Calculated properties

Task: estimate the PBEsol result for trigonal Al₆Cu₃Ag in P3m1, #156.
Answer: density of states N(E) averaged over approximately E_F ± 0.4 eV 0.289 states/eV per atom

Q: What does LDA give for triclinic In₃GaZn₈La₃ in P1, #1 (two solute atoms near each other)?
A: The density of states N(E) averaged over approximately E_F ± 0.4 eV is 0.412 states/eV per atom.

Q: What does r²SCAN+D3(BJ)-ATM give for a neutral In vacancy (V_In) in cubic In₃Na in Pm3̄m, #221 (32-atom supercell)?
A: The density of states N(E) averaged over approximately E_F ± 0.4 eV is 0.371 states/eV per atom.

Q: What does PBEsol give for neutral interstitial Ag (Agᵢ) in tetragonal Ag₂Au₄Ca in I4/mmm, #139 (28-atom supercell)?
A: The density of states N(E) averaged over approximately E_F ± 0.4 eV is 0.306 states/eV per atom.

Task: estimate the r2SCAN result for a N atom occupying a C lattice site (N_C) in monoclinic Ge₃SiC in C2/m, #12 (sublattice concentration 1/6).
Answer: density of states N(E) averaged over approximately E_F ± 0.4 eV 0.130 states/eV per atom

Q: What does r2SCAN give for a neutral Ge vacancy in Cu7Ge in Fm-3m (32-atom cell)?
A: The density of states N(E) averaged over approximately E_F ± 0.4 eV is 0.306 states/eV per atom.

Task: estimate the PBEsol result for neutral interstitial C (Cᵢ) in hexagonal Ni₃C (trinickel carbide) in P6₃22, #182 (24-atom supercell).
Answer: density of states N(E) averaged over approximately E_F ± 0.4 eV 0.533 states/eV per atom

Q: What does TM give for tetragonal Al₄Co₅Mn in P4/mmm, #123?
A: The density of states N(E) averaged over approximately E_F ± 0.4 eV is 0.481 states/eV per atom, the spin polarization near the Fermi level is 41.09 % and the largest on-site spin moment is 2.942 μB.